DFT results

LAK on r2SCAN geometries gives an O atom (bonded to 1 In, 2 Ga and 1 Zn at 1.85 to 2.19 Å) in amorphous In-Ga-Zn oxide (In:Ga:Zn = 1:2:1) (defect-free, quenched sample 2) (remark: such values missed their lab check; a learned potential made the glass; the sign means little, as η is near 1) an oxygen-17 quadrupolar coupling C_Q of 2.87 MHz.
LAK on r2SCAN geometries gives an O atom (bonded to 2 In and 1 Ga at 1.97 to 2.08 Å) in amorphous form of InGaZnO$_{4}$ (quenched sample no. 2, free of defects) (remark: such values missed their lab check; a learned potential made the glass) an oxygen-17 quadrupolar coupling C_Q of 3.24 MHz.
LAK on r2SCAN geometries gives an O atom (bonded to 2 In and 1 Ga; 3.07 Å from the defect) at interstitial H (charge +1; as a hydroxyl; nearest metals Ga at 2.4 Å, In at 2.7 Å, Ga at 3.0 Å, Ga at 3.0 Å and In at 3.1 Å) in non-crystalline In-Ga oxide of metal composition In:Ga = 1:1 (remark: such values missed their lab check; a learned potential made the glass; the sign means little, as η is near 1) an oxygen-17 quadrupolar coupling C_Q of 2.07 MHz.
LAK on r2SCAN geometries predicts that an O atom (of a hydroxyl; neighbours In at 2.22 Å (which has 6 O), In at 2.29 Å (6 O), In at 2.36 Å (7 O); H at 0.971 Å; 0.97 Å from the defect) at interstitial H (charge +1; as a hydroxyl; nearest metals In at 2.7 Å, Ga at 2.7 Å, In at 2.8 Å, In at 2.8 Å and Ga at 3.2 Å) in In-Ga-Zn oxide (amorphous, 4:2:3 metal atomic ratio) (remark: such values missed their lab check; a learned potential made the glass) has an oxygen-17 quadrupolar coupling C_Q of -7.01 MHz and an asymmetry parameter η of the electric field gradient tensor of 0.16.
LAK on r2SCAN geometries predicts that an O atom (bonded to 2 Ga and 2 Zn at 1.89 to 2.33 Å) in In-Ga-Zn oxide (amorphous, 1:4:1 metal atomic ratio) (quenched sample no. 2, free of defects) (remark: such values missed their lab check; a learned potential made the glass) has an oxygen-17 quadrupolar coupling C_Q of -3.48 MHz.
LAK on r2SCAN geometries gives an O atom (bonded to 3 In; 3.40 Å from the defect) at interstitial H (charge -1; as H on metal; nearest metals In at 1.9 Å, In at 2.0 Å, In at 2.7 Å, In at 2.9 Å and In at 3.4 Å) in non-crystalline In-Zn oxide of metal composition In:Zn = 5:1 (remark: such values missed their lab check; a learned potential made the glass; usually not the lowest form at this charge; includes a lasting rearrangement of the glass) an oxygen-17 quadrupolar coupling C_Q of 5.10 MHz.
HSE06 on r2SCAN geometries gives an O atom (bonded to 1 In and 3 Zn; 2.78 Å from the defect) at an O vacancy holding two H (charge 0; as two H on metals; the missing O was bonded to 1 In and 3 Zn; nearest metals Zn at 2.0 Å, Zn at 2.1 Å, In at 2.4 Å, Zn at 2.6 Å and Zn at 2.6 Å) in non-crystalline In-Zn oxide of metal composition In:Zn = 1:5 (remark: such values missed their lab check; a learned potential made the glass) an oxygen-17 quadrupolar coupling C_Q of 3.25 MHz.
r2SCAN predicts that an O atom (bonded to 4 In; 3.70 Å from the defect) at interstitial H (charge +1; as a hydroxyl; nearest metals Zn at 2.4 Å, Zn at 2.5 Å, In at 2.5 Å, Zn at 2.5 Å and Ga at 2.6 Å) in In-Ga-Zn oxide (amorphous, 5:1:6 metal atomic ratio) (remark: such values missed their lab check; a learned potential made the glass) has an oxygen-17 quadrupolar coupling C_Q of -2.73 MHz and an asymmetry parameter η of the electric field gradient tensor of 0.28.